clean Ru(0001) vs. methylated amorphous SiO2 as a proxy for SiOCH, with Si-CH3 and OH densities of 2.8 and 1.4 nm⁻², initial uptake of tricarbonyl(trimethylenemethane)ruthenium after the inhibitor trimethylamine (100 Pa; a full layer wherever it stays), precursor at 10 Pa / transition-state theory on r2SCAN+rVV10 (no better than guessing on published processes) (remark: this method missed its lab check on sticking probabilities; first steps on ideal surfaces, not a film's selectivity; one patch of a glass that a learned potential made; the limits are for a further step that takes 1 s or no time; the slab may have a lower form; this approach missed its lab check on selectivity; uptake on Ru(0001) is rough; uptake on SiOCH may be too low) / lower limit of log10 of the uptake rate on Ru(0001) over that on SiOCH (250 °C) -0.1 / lower limit of log10 of the uptake rate on Ru(0001) over that on SiOCH (350 °C) -0.2 / upper limit of log10 of the uptake rate on Ru(0001) over that on SiOCH (250 °C) 1.3 / upper limit of log10 of the uptake rate on Ru(0001) over that on SiOCH (350 °C) 3.1